Computed values

## hydroxylated m-HfO$_{2}$($\bar{1}$11) with terminal and bridging OH coverages of 2.3 and 2.3 nm⁻², surface O atom (bonded to H, O and Hf; donating an H bond to F; 0.1 Å below the adsorbate-free surface's top heavy atom) beside reacted F2 (split into 2 × F (on Hf)), surface coverage 0.76 nm⁻²
r2SCAN ΔSCF on r2SCAN+rVV10 geometries results
remark: its lab check passed, but had no case like this; other products may be lower
initial-state part of the O 1s shift (relative to the substrate's own line): 2.86 eV

## (101)-oriented α-cristobalite SiO$_{2}$ with a single-silanol surface concentration of 4.9 × 10¹⁴ cm⁻², O atom (in C9H17HfN2O3; bonded to H and O; donating an H bond to O) of the adsorbed product of the step O-Hf(C5H5)(NMe2)2* + O3 → O-Hf(C5H5)(NMe2)(NMeCH2-OOOH)* (earlier: HfCp(NMe2)3 binds at O-H and loses NMe2 as HNMe2), surface coverage 0.61 nm⁻²
r2SCAN ΔSCF on r2SCAN+rVV10 geometries results
remark: not checked against measurements; the product may have lower forms
initial-state part of the O 1s shift (relative to O bonded to O in gaseous O3): -1.19 eV

## pristine (0001) facet of α-phase Al$_{2}$O$_{3}$, O atom (bonded to C, and to Al of the surface) of intact adsorbed EtCOOH, surface coverage 0.73 nm⁻²
r2SCAN ΔSCF on r2SCAN+rVV10 geometries results
remark: not checked against measurements; at best metastable, as a reacted form is lower
initial-state part of the O 1s shift (relative to O bonded to C in gaseous EtCOOH): 2.40 eV

## SiO2 on Si(001) (model 4), O atom (bonded to 2 Si at 1.63 to 1.64 Å with an angle of 138°; 3.2 Å from the defect's centre; 0.1 Å into the Si from the interface) at a Si dangling bond (backed by three Si, a centre of the Pb family) (charge 0; spin moment 1 μB; 1.3 Å into the Si from the interface) in a stack
PBEsol ΔSCF on HSE06 geometries results
remark: atoms' shifts narrowly missed their lab check; one small model of the interface
initial-state part of the O 1s shift (relative to the same atom without the defect): 0.01 eV
final-state (screening) part of the O 1s shift (relative to the same atom without the defect): -0.15 eV

## hydroxylated anatase TiO$_{2}$(001) slab with 4.7 terminally bound OH per nm² of surface, O atom (in C9H21O6Ti; bonded to H and O; donating an H bond to O) of the adsorbed product of the step O-Ti(OiPr)3* + O3 → O-Ti(OiPr)2(OCMe2-OOOH)* (earlier: Ti(OiPr)4 binds at O-H and loses OiPr as iPrOH), surface coverage 0.78 nm⁻²
r2SCAN ΔSCF on r2SCAN+rVV10 geometries results
remark: its lab check passed, but had no case like this; the real surface's full reconstruction is left out; the product may have lower forms
initial-state part of the O 1s shift (relative to the substrate's own line): 1.48 eV

## hydroxylated (0001) surface of hexagonal La$_{2}$O$_{3}$ with 10.0 OH groups per nm², O atom (in ClMoO2; bonded to Mo) of the adsorbed product of the step O-H* + MoO2Cl2 → O-MoO2Cl* + HCl, surface coverage 0.83 nm⁻²
r2SCAN ΔSCF on r2SCAN+rVV10 geometries results
remark: its lab check passed, but had no case like this; one of several forms of this termination; the surface is metastable, as it has a lower form; the substrate's O line converged slowly; the product may have lower forms
initial-state part of the O 1s shift (relative to the substrate's own line): 2.28 eV

## pristine MgO (100) facet, O atom (bonded to H and C, and to Mg of the surface; donating an H bond to O) of intact adsorbed acetylacetone (enol), surface coverage 0.71 nm⁻²
r2SCAN ΔSCF on r2SCAN+rVV10 geometries results
remark: at best metastable, as a reacted form is lower
initial-state part of the O 1s shift (relative to the substrate's own line): 4.17 eV

## pristine monoclinic ZrO$_{2}$($\bar{1}$11), O atom (in HO2; bonded to H and O, and to Zr of the surface) of reacted H2O2 (split into HO2 (on Zr) and H (on O)), surface coverage 0.75 nm⁻²
r2SCAN ΔSCF on r2SCAN+rVV10 geometries results
remark: not checked against measurements; other products may be lower
initial-state part of the O 1s shift (relative to O bonded to H and O in gaseous H2O2): 0.67 eV